Calculated properties

v2-sregTM gives TaP (#63) (+2% biaxial strain in the (001) plane) a reflectance at 589 nm of 48.94 %, a refractive index at 589 nm of 3.493, an extinction coefficient at 589 nm of 2.679, a refractive index at 193 nm of 2.259 and an extinction coefficient at 193 nm of 2.630.

r²SCAN predicts that Hf<sub>2</sub>Ir<sub>2</sub>Co<sub>2</sub>InSn (#115) has a reflectance at 589 nm of 43.48 %, a refractive index at 589 nm of 4.530, an extinction coefficient at 589 nm of 1.214, a refractive index at 193 nm of 1.764 and an extinction coefficient at 193 nm of 2.459.